## IrCu$_{7}$ intermetallic [Fm$\bar{3}$m, no. 225]
DFT-PBEsol results
bulk modulus: 193 GPa

## Th$_{2}$NSbO [P3m1, no. 156]
SevenNet-0 (machine-learned potential) results
bulk modulus: 106 GPa

## Sc2Se3 [P-3m1]
r2SCANh results
theoretical band gap: 2.01 eV
measured: Sc2Se3 (Fddd): band gap 2.13 eV

## Sc$_{2}$ZnGeN$_{4}$ [I$\bar{4}$, no. 82]
r2SCAN+D3(BJ)-ATM results
formation energy: -1.08 eV/atom

## ordered CsSnBr$_{2.5}$I$_{0.5}$ [Amm2, no. 38]
DFT-PBEsol results
hole mass (harmonic mean over directions): 0.053 m_e
highest zone-centre vibration of the computed cell: 144.6 cm⁻¹

## Nb$_{2}$Ru$_{3}$Sn$_{2}$ intermetallic [R3m, no. 160]
MACE-MPA-0 (machine-learned potential) results
shear modulus (Hill average): 79.80 GPa
Young's modulus (Hill average): 212.8 GPa
elastic constant C11: 336.0 GPa
elastic constant C12: 164.3 GPa
elastic constant C13: 145.6 GPa
elastic constant C33: 335.2 GPa

## K$_{2}$AgNbO$_{4}$ (potassium silver niobium oxide) [I$\bar{4}$, no. 82]
MVS results
remark: doubtful
hole mass (harmonic mean over directions): 5.691 m_e

## D022-Mn$_{3}$Ga, +2% uniaxial strain along [001]
DFT-r2SCAN results
net magnetic moment: 0.51 μB/atom
measured: unstrained Mn3Ga (tetragonal D0_22, I4/mmm): saturation moment per atom 0.25 μB (approximate value)